Simulation summary

| compound | space group | method | remark | result |
|---|---|---|---|---|
| BaAgAu2Zn2 | P-3m1 | DFT-r2SCAN | - | N(E_F) 0.29 per eV per atom |
| tetragonal Ba2Pt4Sb3As | P-4m2 | DFT-r2SCAN | - | interband ε_2 at 3 eV 8.3; interband ε_2 at 5 eV 7.9 |
| tetragonal Ba2RhCu3Sb4 | P-4m2 | DFT-r2SCAN | - | Cu–Sb nearest-neighbor distance 2.68 Å; Rh–Sb nearest-neighbor distance 2.68 Å; Ba–Rh nearest-neighbor distance 3.49 Å |
| rhombohedral PtSn3S8 | R-3m | DFT-HSE06 | - | theoretical min. direct gap 2.00 eV; theoretical band-gap energy (incl. SOC) 1.91 eV; theoretical lowest direct bandgap including spin-orbit interaction 1.96 eV |
| orthorhombic ZrCuAl | Imma | DFT-r2SCAN | - | stiffness matrix element C44 84.2 GPa; stiffness matrix element C55 76.9 GPa; stiffness matrix element C66 79.5 GPa |
| monoclinic ZnF2·2H2O | C2/m | r2SCAN+rVV10 shifted to the HSE06 gap | - | 589 nm refractive index for polarization 35° off the c-axis 1.46; RI at 589 nm (along b) 1.51; refractive index n at 46° from [100] (λ = 589 nm) 1.52 |
| Cu2GaAlTe4 | I-4 | r2SCAN+rVV10 | - | electric field gradient V_zz at Ga -0.088 ×10²¹ V/m²; Ga-site field-gradient asymmetry parameter 0.00; magnitude of C_Q(Ga) 0.366 MHz; highest Ga NQR frequency 0.183 MHz; electric field gradient V_zz at Al 0.019 ×10²¹ V/m²; Al-site field-gradient asymmetry parameter 0.00 |
| WC-type CrC | - | DFT-r2SCAN | - | number of electrons in occupied 3d states per Cr atom 5.0; Cr 3d-band center vs. E_F (occupied states) -2.77 eV; number of electrons in occupied 2p states per C atom 3.1; C 2p-band center vs. E_F (occupied states) -3.94 eV |
| tetragonal Sr3EuCl8 | I4/mmm | r2SCAN+rVV10 | - | spacing between the uppermost valence band and the next one of like spin 0.04 eV |
| monoclinic Ba2Cu2UTe5 | C2/m | r2SCAN+rVV10 | - | ΔE_hull 0.0 meV/atom; E_coh 4.32 eV/atom; density 6.82 g cm⁻³; SOC-corrected formation energy -1.194 eV/atom |
| hexagonal Y6ZnIn2 | P-62m | DFT-r2SCAN | - | Zn magnetic moment -0.06 μ_B; In magnetic moment -0.08 μ_B |
| orthorhombic BaCu2HfS4 | I222 | DFT-r2SCAN | - | average Ba Bader charge 1.55 e; average Cu Bader charge 0.39 e; average Hf Bader charge 2.13 e; average S Bader charge -1.12 e |
| hexagonal YScAu | P-62m | DFT-r2SCAN | metallic, and in good metals electrons carry most of the heat | B/G 3.46; speed of longitudinal sound waves 3.84 km/s; shear-wave speed c_s 1.75 km/s; average sound speed v_avg 1.98 km/s; θ_Debye 204 K; amorphous limit of the lattice thermal conductivity 0.49 W/mK |
| AuSb2S2 | P21/m | r2SCAN+rVV10 | - | interband ε_2 at 0.5 eV 1.6; interband ε_2 at 0.75 eV 0.92; interband ε_2 at 1 eV 4.3; interband ε_2 at 1.25 eV 17; interband ε_2 at 1.5 eV 16; interband ε_2 at 2 eV 9.8 |
| monoclinic MnVF4 | P21/c | r2SCAN+U shifted to the HSE06 gap | - | RI (long-wavelength limit) 1.53; high-frequency relative permittivity 2.33; real part of the complex refractive index at 589 nm 1.54; static electronic birefringence 0.012; birefringence value (Δn) at λ = 589 nm 0.011; Abbe number 58 |
| monoclinic Sr2Mg3Rh2 | C2/m | DFT-r2SCAN | - | interband ε_2 at 3 eV 6.9; interband ε_2 at 5 eV 3.1 |